Simulation summary

adsorbed Si atom on Si-terminated IrSi(011) (MnP structure), lowest-energy termination, no surface reconstruction / r2SCAN + transition-state theory with r2SCAN vibrations (remark: this method missed its lab check on pure metals' adatoms; the perfect crystal would probably distort at 0 K; the crystal distorts easily, so it may depend on the cell; may not be converged with the cell's size) / log10 of the surface mass-transport diffusivity δD in cm³/s at 100 °C (along [100], stoichiometric crystal) -40.7 / log10 of the surface mass-transport diffusivity δD in cm³/s at 300 °C (along [100], stoichiometric crystal) -29.9 / log10 of the surface mass-transport diffusivity δD in cm³/s at 400 °C (along [100], stoichiometric crystal) -26.9